With MACE-MPA-0 (machine-learned potential), we obtain for Ca2AsN3 (Cmc2_1) (remark: without LO-TO splitting) a highest phonon wavenumber at q = 0 (without LO–TO splitting) of 690 cm-1.
Calculations on lithium nitrate (LiNO3) (R-3c) (under uniaxial strain of +0.5% in the [1-100] direction) with PBEsol (remark: doubtful) yield a m_h* (harmonic average over directions) of 3.510 m_0.